| compound | space group | system | observed | theory | remark | result |
|---|---|---|---|---|---|---|
| BaZn(CO3)F2 | P63/m, #176 | oxygen vacancy (VO), growth conditions most conducive to defect formation | - | r2SCAN with HSE06 band edges | further charges may be stable | formation energy (E_F = E_g/2) 2.04 eV |
| Nb2Se9 | P-1, #2 | substitutional nitrogen impurity at the selenium site (NSe), crystallographic site 2i, (x, y, z) = (0.08, 0.84, 0.17) | - | r2SCAN+rVV10 with HSE06 band edges | - | unpaired-spin count for q = +1 0.00; unpaired-spin count for q = 0 1; unpaired-spin count for q = -1 0.00 |
| HfZr3O8 | I-42m | - | - | r2SCAN with HSE06 band edges | - | p-type doping limit above the VBM 1.91 eV |
| rock salt magnesium oxide | - | scandium–vacancy pair moving on the magnesium sublattice, charge state -1 | - | RPA+ on HSE06's orbitals | this method missed its lab check | migration barrier in all three dimensions 3.02 eV |
| K2NaInSb2 | Cmce, #64 | (130) facet, terminated by K over Sb, K, NaIn, Sb, K and Sb, from the bulk band edges | - | hybrid DFT (HSE06) | - | valence band maximum below the vacuum level 3.03 eV |
| monoclinic hafnia | P21/c, #14 | barium–vacancy complex (BaHf–VO) | - | PBE0 | - | ε(0/-) − E_v 5.06 eV; ε(-/2-) − E_v 5.54 eV; ε(2-/3-) − E_v 5.99 eV |
| SrRh2 | Fd-3m | (100) surface, ending in half a plane of Sr over 2 Rh | - | DFT (r2SCAN) | - | surface energy per unit area 1.39 J/m2 |
| beta-diniobium carbide | - | C_Nb–Nb_C double antisite, charge: 0 | - | DFT (r2SCAN) | ends as another defect, in which an exchanged atom lies far from the site that it was given | energy required to interchange two atoms on nearby lattice sites 11.01 eV |
| chalcostibite copper antimony disulfide | - | substitutional tin impurity at the antimony site (SnSb), growth conditions most conducive to defect formation | - | r2SCAN+rVV10 with HSE06 band edges | - | formation energy (E_F = E_g/2) 0.23 eV |
| AgCu2AsS4 | I-42m | Mg on Cu's site, in the growth that favours it most | - | r2SCAN with HSE06 band edges | - | formation energy (charge +1, Fermi level at VBM) 0.15 eV; formation energy (charge 0, Fermi level at VBM) 1.34 eV |
| CaSeO4 | Cmce | (110) surface, ending in O over O and CaSe, from the bulk band edges | - | hybrid DFT (HSE06) | - | valence band maximum below the vacuum level 9.16 eV |
| orthorhombic beryllium silicon nitride | Pna21, #33 | substitutional phosphorus impurity at the silicon site (PSi), growth conditions most conducive to defect formation | - | r2SCAN with HSE06 band edges | further charges may be stable | formation energy (E_F = E_g/2) 0.34 eV |
| SrCa2P2 | P-3m1, #164 | (0001) facet, terminated by Ca over P | - | r2SCAN+rVV10 | - | surface energy per unit area 0.66 J/m2 |
| CuRhSiS4 | Imma, #74 | (110) facet, terminated by a half layer of Cu over 2 S | - | DFT (r2SCAN) | - | surface energy γ̄ (mean of top and bottom surfaces) 0.72 J/m2; filled surface-state position with respect to the VB maximum 0.37 eV; unoccupied surface-state depth (E_c − E_ss) 0.14 eV; mean direction-averaged surface stress (tensile positive) 0.6 N/m |
| Ba7SnBi2O2 | I4/mmm, #139 | (103) facet, terminated by a half layer of Sn over Ba | - | r2SCAN+rVV10 | - | Δz of surface Sn (positive away from the slab center) -0.48 Å |
| SmCrGe3 | P63/mmc, #194 | (0001) facet, terminated by SmGe3 over Cr and, on the other side, terminated by Cr over SmGe3 | - | DFT (r2SCAN) | - | surface energy γ̄ (mean of top and bottom surfaces) 1.06 J/m2; mean direction-averaged surface stress (tensile positive) 0.4 N/m |
| bulk 2H-tungsten disulfide | P63/mmc, #194 | migration of the argon interstitial, charge state 0 | - | DFT (r2SCAN) | r2SCAN's barrier changed by -0.38 eV from the smaller supercell to the larger, so it may not be converged in the cell's size | migration barrier in the (0 0 1) plane 1.58 eV |
| AgZnInTe3 | Cm, #8 | substitutional tin impurity at the indium site (SnIn), growth conditions most conducive to defect formation | - | r2SCAN+rVV10 with HSE06 band edges | - | formation energy (E_F = E_g/2) 0.75 eV |
| RuO2 | P42/mnm | (100) surface, ending in O over Ru | RuO2 (P42/mnm): work function = 4.95 eV (uniformly oxidised above 600 C) | DFT (r2SCAN) | - | work function 5.94 eV |
| In2MoO4(TeO3)2 | P21/c, #14 | - | - | r2SCAN+rVV10 with HSE06 band edges | - | p-type doping limit above the VBM 1.54 eV; n-type Fermi-level limit below the conduction band edge 0.77 eV |
| RbYS2 | R-3m, #166 | yttrium-on-rubidium antisite defect (YRb), growth conditions most conducive to defect formation | - | r2SCAN+rVV10 with HSE06 band edges | further charges may be stable | formation energy (charge +2, Fermi level at VBM) -3.66 eV; formation energy (charge +1, Fermi level at VBM) -1.07 eV |
| Sr3In11 | Immm, #71 | (123) facet, terminated by In over In and 2 In | - | DFT (r2SCAN) | - | surface energy per unit area 0.50 J/m2 |
| zinc silicate | I-42d, #122 | (110) facet, terminated by O over O and Zn | - | DFT (r2SCAN) | - | surface energy per unit area 1.11 J/m2 |
| SrMnSbF | P4/nmm, #129 | neutral antimony vacancy (VSb), Sb-rich | - | DFT (r2SCAN) | - | formation energy before geometry optimization 3.52 eV; net magnetic moment change Δμ 1 Bohr magnetons |
| Fe5CoAl6 | P2/m, #10 | (011) facet, terminated by a half layer of Fe over Al | - | DFT (r2SCAN) | - | work function 4.15 eV |
| silver metaphosphate | P21/c, #14 | lithium interstitial defect (Li_i) | - | r2SCAN with HSE06 band edges | further charges may be stable | ε(+/0) − E_v 3.14 eV; E_c − ε(+/0) 0.68 eV |
| copper molybdate-III | - | (101) facet, terminated by O over O, from the bulk band edges | - | DFT (r2SCAN) | - | valence band maximum below the vacuum level 7.92 eV |
| MnFe2Ge3 | Cmmm, #65 | Fe_Mn–Mn_Fe double antisite, charge: 0 | - | DFT (r2SCAN) | - | energy required to interchange two atoms on nearby lattice sites 0.01 eV |
| MgCuP | Pnma | neutral Mg vacancy, Mg-rich | - | DFT (r2SCAN) | - | formation energy 1.01 eV |
| copper indium telluride | I-42d, #122 | substitutional tin impurity at the indium site (SnIn), growth conditions most conducive to defect formation | - | r2SCAN+rVV10 with HSE06 band edges | - | formation energy (charge +1, Fermi level at VBM) 0.07 eV; formation energy (charge 0, Fermi level at VBM) 0.72 eV; formation energy (charge -1, Fermi level at VBM) 1.70 eV |
| CuMnSbO6 | P42nm, #102 | (100) facet, terminated by 3 O over CuMnSb, pattern: 1 of 2 that end so, from the bulk band edges | - | r2SCAN+U | - | electron affinity χ 7.31 eV |
| L11 PtCu | R-3m, #166 | neutral copper vacancy (VCu), Cu-rich | - | DFT (r2SCAN) | - | formation energy 1.03 eV |